DFT results

Compound & Space group & Functional & Result \\
\hline
Sr4Mn3ReSi4 & I-42m & r2SCAN meta-GGA & volumetric mass density 4.411 g/cm³; avg. NN distance rNN 2.700 angstrom; unit-cell edge length a 5.836 angstrom; c 17.99 angstrom; average nearest-neighbor distance around Mn (CN = 4) 2.493 angstrom; average nearest-neighbor distance around Re (CN = 4) 2.417 angstrom \\
La2SeSO2 & Cmc21, no. 36 & DFT (PBEsol) & volumetric mass density 5.962 g/cm³; avg. NN distance rNN 2.327 angstrom; unit-cell edge length a 13.32 angstrom; cell parameter along the b axis 5.936 angstrom; c 5.927 angstrom; mean nearest-neighbor distance dNN(S) 2.263 angstrom \\